crystal; case; method; remark; free-surface segregation energy from a substitutional site in bulk MoSi2 (negative if bound) (solute at its most stable site on either fracture surface) [eV]
Al occupying Mo sites at the (211) twin boundary of C11b MoSi₂; 1 solute atom per 0.85 nm²; r2SCAN; not checked against measurements; -3.16